Simulation summary

| Compound | Space group | Case | Theory | Remark | Result |
|---|---|---|---|---|---|
| gamma-TeO2 | - | Co dopant on a Te site, 1 out of 8 | mBEEF | - | net spin moment of the cell 5 μB; largest spin moment on one atom 3.040 μB |
| LiSr2SiO4F | P2_1/m | Pt dopant on a Li site, 1 out of 4 | MS0 | - | net spin moment of the cell 1 μB; largest spin moment on one atom 0.632 μB |
| Mg4HfSnO8 | F-43m | Bi substituting for Sn, 1 in 4 | DFT (PBEsol) | - | net spin moment of the cell 0.996 μB; largest spin moment on one atom 0.174 μB |
| K4HClBr2 | P2/m | Se dopant on a Cl site, 1 out of 4 | DFT (PBEsol) | - | net spin moment of the cell 1 μB |
| Al2AsSb | P3m1 | neutral missing Sb atom (site 1 of 2), calculated in a cell of 32 atoms | r2SCAN meta-GGA | doubtful | net spin moment of the cell 0.964 μB |
| chalcopyrite MgGeP2 | - | Zr dopant on a Mg site, 1 out of 10 | DFT-LDA | doubtful: the moment doesn't fit the electron count, so bands are partly filled on this k-mesh | net spin moment of the cell 1.704 μB; largest spin moment on one atom 0.574 μB |
| wurtzite-derived MgGeN2 | - | W dopant on a Mg site, 1 out of 8 | DFT (PBEsol) | - | net spin moment of the cell 1.926 μB |
| CaMg2PAs | P3m1 | neutral native Ca interstitial, calculated in a cell of 30 atoms | HSE06 hybrid DFT | doubtful | net spin moment of the cell 0.500 μB; largest spin moment on one atom 0.020 μB |
| BaPdAsO5 | C2/c | Te substituting for As, 1 in 4 | DFT (PBEsol) | doubtful | net spin moment of the cell 0.333 μB; largest spin moment on one atom 0.046 μB |
| BaPbF6 | R-3m | O dopant on a F site, 4.17% O substitution | r2SCAN meta-GGA | - | net spin moment of the cell 1 μB; largest spin moment on one atom 0.910 μB |
| LiNbO3-type ZnTiO3 | R3c | Mg dopant on a Ti site, 25% Mg substitution | DFT (PBEsol) | - | net spin moment of the cell 2 μB; largest spin moment on one atom 0.335 μB |
| KLi6BiO6 | R-3m | neutral Li vacancy, 28-atom cell | mBJ | - | net spin moment of the cell 1 μB; largest spin moment on one atom 0.235 μB |
| Ti2Mo2S7Te | P3m1 | neutral Mo on the Ti site (6-fold site), calculated in a cell of 36 atoms | r2SCAN+D3(BJ)-ATM | doubtful | net spin moment of the cell 4.405 μB |
| RuTlF6 | R-3 | Pd substituting for Ru, 1 in 4 | DFT-LDA | - | net spin moment of the cell 8 μB; largest spin moment on one atom 1.829 μB |
| InAl4P5 | I-4 | O dopant on a P site (next to 4 Al), 1 out of 15 | DFT (PBEsol) | doubtful: the moment doesn't fit the electron count, so bands are partly filled on this k-mesh | net spin moment of the cell 0.644 μB; largest spin moment on one atom 0.018 μB |
| LiSr3TaO6 | R-3c | neutral missing Ta atom, calculated in a cell of 44 atoms | r2SCAN meta-GGA | - | net spin moment of the cell 5 μB; largest spin moment on one atom 0.537 μB |